First-principles data

1. low-density amorphous InGaZnO₄ (5.53 g/cm³), O atom (bonded to 1 In and 2 Ga; 3.82 Å from the defect) at interstitial H (charge -1; as H on metal; nearest metals In at 1.9 Å, In at 2.0 Å, In at 3.6 Å, In at 3.7 Å and In at 3.7 Å): LAK on r²SCAN geometries (remark: such values missed their lab check; a learned potential made the glass; usually not the lowest form at this charge) nuclear quadrupole coupling constant C_Q of ¹⁷O 4.97 MHz